{"compound": "GdSi2 on AlAs(001)", "method": "r2SCAN", "interface energy [J/m²]": -0.18}
{"compound": "Ta on an AlGaN2 (000-1) substrate", "method": "r2SCAN", "interface energy [J/m²]": -0.07}
{"compound": "Ta2Ni on a GaAs (110) substrate", "method": "r2SCAN", "interface energy [J/m²]": 1.08}
{"compound": "In on an AlGaN2 (000-1) substrate", "method": "r2SCAN", "interface energy [J/m²]": 1.46}